First-principles data

r2SCAN+rVV10 predicts that amorphous HfO2 with 6.7 OH per nm², after replacing 0.8 OH per nm² by Cl (1.20 nm² cell) (remark: one patch of a glass that a learned potential made) has a number of broken back bonds per cell of 0.0.
ωB97X-D3(BJ) predicts that gaseous BCl3(NCMe)⁺ (doublet, cation of: (acetonitrile)trichloroboron) has a highest Hirshfeld-partitioned spin population at a single Cl center of 0.49 and a Hirshfeld spin population on the acetonitrile ligand of 0.00.
transition-state theory on optB88-vdW//r2SCAN+rVV10 gives the reaction [C6H6N]* + HfCl4 → Cl* + [C6H6N]HfCl3* at a full inhibitor layer of aniline (bound by aniline + OH* → C6H6N* + H2O; 3.6 per nm²), less one molecule per cell, on native cobalt oxide, modelled as wurtzite CoO(0001) with 5.7 bridging OH/nm² (1.40 nm² supercell, gas pressure 10 Pa) (remark: not checked against measurements; no saddle was found; the product can fall back, so it assumes a further step that takes 1 s; the products lie above the transition state; this method nearly closes the oxide's gap; with estimated vibrations) a log10 of the site-normalized net reaction rate in s⁻¹ at 150 °C, with competing channels neglected of -6.6, a log10 of the site-normalized net reaction rate in s⁻¹ at 250 °C, with competing channels neglected of -5.1 and a log10 of the site-normalized net reaction rate in s⁻¹ at 350 °C, with competing channels neglected of -4.1.
r2SCAN+rVV10 predicts that InMe3 adsorbed on bare Rh(111) (coverage 1.01 per nm², reacted: split into InCH3 (on Rh) and 2 × CH3 (on Rh), 2 In-C bonds opened) (remark: this method missed its lab check) has an adsorption energy of the reacted state relative to the gas-phase molecule (negative if exothermic) of -3.69 eV.
r2SCAN+rVV10 gives a W atom (in F5W; bonded to 5 F, and to Co of the surface) of reacted WF6 (split into F5W (on Co and Si) and F (on Si)) on clean Si-Co-Si trilayer-terminated CoSi₂(111) (adsorbate coverage of 0.91 per nm²) (remark: other products may be lower) a distance from W to its nearest bonded F neighbour of 1.83 Å, a length of the longest tungsten–fluorine bond of 2.32 Å, an adsorbate–substrate bond distance d(W–Co) of 2.27 Å and a height h above the top non-H atom of the adsorbate-free slab of 2.0 Å.
r2SCAN-D4//ωB97X-D3(BJ) gives the gas-phase dissociative ionization e⁻ + Si(CH2Ph)(OMe)3 → Si(CH2Ph)(OMe)2⁺ + OCH3 + 2 e⁻ (remark: not checked against measurements) a 0 K thermochemical limit for the reaction of 10.81 eV.
rev-vdW-DF2//r2SCAN+rVV10 predicts that H2 adsorbed on a full inhibitor layer of methoxytrimethylsilane (bound by SiMe3(OMe) → SiC4H11O* + ½ H2; 2.6 per nm²) on Mo (110), bare (cell footprint 1.54 nm²) (remark: r2SCAN+rVV10 missed its lab check on layers' densities and losses; the adsorbed molecule has a nearly broken bond) has an adsorption energy of the intact molecule, negative when bound of -0.39 eV.
r2SCAN+rVV10 predicts that the band of the Si-O stretch of O bonded to Hf and Si (one mode per cell) at the reacting site after the step O-H* + Hf(OMe)4 → O-Hf(OMe)3* + MeOH on OH-terminated α-cristobalite SiO₂(101) with 4.9 single Si-OH groups per nm² (cell covering 1.6 square nanometres) (remark: not checked against measurements; the product may have lower forms) has a per-cell infrared absorption intensity for light polarized normal to the surface of 510 km/mol.
LAK on r2SCAN geometries gives a Zn atom (bonded to 4 O; 3.93 Å from the defect) at interstitial H (charge +1; as a hydroxyl; nearest metals Ga at 2.4 Å, Zn at 2.4 Å, Zn at 2.4 Å, Zn at 2.7 Å and Zn at 2.9 Å) in non-crystalline Ga-Zn oxide of metal composition Ga:Zn = 1:2 (remark: such values missed their lab check; a learned potential made the glass; includes a lasting rearrangement of the glass) a ⁶⁷Zn NQCC (C_Q) of -26.2 MHz.
PBEsol on HSE06 geometries predicts that a carbon–carbon defect pair (CN–CSi) in beta-Si₃N₄ in No. 176 (charge +2, spin 1/2, on the N site with 3 Si at a mean 1.73 Å, about Cs symmetry, nucleus: N with 1 C at 1.44 Å and 2 Si at 1.74 Å, 1.44 Å from the atom with the most spin) has an isotropic part of the nitrogen-14 hyperfine tensor of -5.70 MHz, a nitrogen-14 anisotropic hyperfine parameter (A∥ − a)/2 of 2.35 MHz, a ¹⁴N NQCC of -3.66 MHz and an integrated spin magnetization in the atom's Voronoi volume of 0.044 electrons.
r2SCAN-D4//ωB97X-D3(BJ) gives e + SiCl₂(SH) → SH + SiCl₂+ + 2e (dissociative ionization, gas phase) (remark: not checked against measurements) a 0 K thermochemical limit for the reaction of 11.60 eV.
ωB97M-V/C-PCM//B3LYP-D4 predicts that the aqueous oxidation of the Si-H bond of Si(OSiH3)3-H (a cluster model of silicon's native oxide) by HO2⁻ (3 further explicit waters, etchant at 1 mol/L, multistep oxidation) (remark: this method missed its lab check; probably too high, as this functional overestimates saddles with a long O-O bond) has a free energy of the second transition state (H–O bond forming, Si–H and O–O bonds breaking, hydrogen transfer) with respect to the isolated reactants at 25 °C of 62.4 kJ mol⁻¹.
PBE0-D3(BJ) predicts that gaseous SnF3(OH) has a μ of 2.29 D, an ε_HOMO of -10.49 eV, a theoretical HOMO-LUMO separation of 7.41 eV, a zero-point vibrational energy of 50.1 kJ mol⁻¹, a standard-state entropy at 298 K of 359 J/(mol K) and a strongest IR band position (harmonic) of 670 1/cm.
PBE0-D3(BJ)//ωB97X-D3(BJ) predicts that the ionizing electron–Ni(CO)₂ collision producing Ni(CO) + CO⁺ + 2e in the gas phase (remark: not checked against measurements) has a 0 K thermochemical limit for the reaction of 15.93 eV.
r2SCAN-D4//PBE0-D3(BJ) predicts that the gas-phase reaction TeH(NEt2) → TeH(NHEt) + C2H4 (remark: not checked against measurements) has a ΔH_rxn at 298 K of 80.4 kJ mol⁻¹.
r2SCAN+rVV10 gives one CH4 molecule in a-Si₄O₅N₂ (TS geometry, bottleneck site of one supercell, within a ring formed by 8 Si, 3 N and 5 O atoms, centred 1.9 Å from the closest atom of the undistorted network, shortest contact H···O = 2.10 Å) (remark: a learned potential made the glass) a net Bader charge on the molecule of -0.01 e, a max. bond length (molecule) of 1.090 Å, a max. atomic displ. (host atoms) of 0.74 Å and a strain energy E_strain of the host glass of 0.72 eV.
LAK on r2SCAN geometries predicts that F-43m SiGe containing 2.2×10²⁰ cm⁻³ of Al_Si defects (0.926% of Si sites) (atomically ordered alloy, neutral dopants on a regular lattice, r2SCAN cell of the dopant-free crystal, SOC off) (remark: the same calculation in HSE06 missed its lab check) has a hole optical effective mass of 0.310 m₀ and an unscreened plasma frequency of 0.982 eV.
RPBE gives Ru in P63/mmc (under a constant hydrostatic pressure of 8 GPa, in tension along [0001], other stresses relaxed, stress and strain counted from the hydrostatic state) a σ_true at 1% tensile strain of 5.62 GPa, a σ_true at 2.5% tensile strain of 13.6 GPa, a σ_true at 5% tensile strain of 25.4 GPa and a σ_true at 7.5% tensile strain of 35.3 GPa.
PBE0-D3(BJ)//ωB97X-D3(BJ) gives the gas-phase dissociative electron attachment e⁻ + PtOCl → PtCl⁻ + O (remark: not checked against measurements; a ground state's spin is unsure) a 0 K thermochemical limit for the reaction of 1.79 eV.
r²SCAN gives a vacancy of Ni in MnP-type NiSi in Pnma (remark: not checked against measurements) a lowest principal elastic dipole moment (positive sign: defect expands the lattice) of -5.9 eV, an intermediate principal elastic dipole component (sign convention: positive = expansive) of -4.9 eV and a highest principal component of the elastic dipole tensor, P_max (positive for expansion of the host) of -3.8 eV.
LAK on r2SCAN geometries predicts that an O atom (bonded to 2 Ga and 1 Zn at 1.82 to 1.99 Å) in a-InGaZnO (In:Ga:Zn = 2:2:1) (pristine, quenched model 4) (remark: such values missed their lab check; a learned potential made the glass) has a ¹⁷O quadrupolar coupling constant C_Q of 4.82 MHz.
LC-ωPBE-D3(BJ)/SMD//B3LYP-D4 predicts that the aqueous cleavage of the Si-O bond of Si(CH3)(OH)2-OSiH3 (a cluster model of a low-k organosilicate) by HF (3 further explicit waters, etchant at 1 mol/L, associative path) (remark: this method missed its lab check; in ωB97M-V/SMD it lies below a neighboring minimum, so is no barrier from that side) has a G(TS2) − G(separated reactants) for H transfer at 25 °C of 60.9 kJ mol⁻¹ and a G_rel of the 3rd TS (Si-O bond-breaking step, T = 25 °C, zero at isolated reactants) of 49.6 kJ mol⁻¹.
r²SCAN gives a Zn atom (bonded to 4 O; 3.05 Å from the defect) at interstitial H (charge +1; as a hydroxyl; nearest metals Ga at 2.4 Å, In at 2.6 Å, Ga at 2.8 Å, Ga at 2.9 Å and Zn at 3.0 Å) in amorphous InGaZnO₄ (remark: not checked against measurements; a learned potential made the glass; includes a lasting rearrangement of the glass; without the cell's charged background, about 0.2 eV higher per unit of positive charge; with the core hole its sign may differ) an initial-state Zn 1s core-level binding energy shift relative to the Zn average in the defect-free film of -0.45 eV and a defect-induced initial-state shift in the Zn 1s binding energy of the same atom of 0.07 eV.
LAK on r2SCAN geometries gives F-43m SiGe containing 3.7×10²⁰ cm⁻³ of Al_Ge defects (1.56% of Ge sites) (atomically ordered alloy, neutral dopants on a regular lattice, r2SCAN cell of the dopant-free crystal, SOC off) (remark: not checked against measurements) a Fermi level depth below the valence band maximum (undoped host, rigid-band approximation, same hole concentration) of 0.187 eV and a rigid-band density of states at the Fermi level of the undoped host at the same hole concentration of 3.1e+21 per eV per cm³.